First-principles data

| Crystal | Symmetry | System | Method | Result |
|---|---|---|---|---|
| rhombohedral CsBiF6 | R-3, rhombohedral | ε_biax = +1% in the (0001) plane, all other strains zero | PBE | avg. NN distance rNN 2.189 Å; min. F–1NN distance 2.041 Å; longest F–X distance (X = first-shell neighbor) 2.041 Å |
| zinc-blende AlAs | F-43m | +1.5% uniaxial strain along [111], other dimensions held | PBEsol | avg. NN distance rNN 2.469 Å; min. As–1NN distance 2.469 Å; longest As–X distance (X = first-shell neighbor) 2.483 Å |